DFT results

formula	symmetry	case	theory	result	measured
Pt2Ni5	R-3m	spins ferromagnetic	PBEsol	average volume per atom 12 Å^3/atom	-
cubic NiMnLa₂O₆	Fm3̄m, cubic	-	PBEsol	computed energy gap 0.3 eV	NiMnLa2O6 (phase not stated): band gap 1.08 eV (direct)
trigonal TiSiC₂	P3m1, trigonal	+1% biaxial strain in the (0001) plane	PBEsol	static k value 20	-
Sc3GaAl2N6	Amm2	-	HSE06	computed energy gap 2.8 eV	-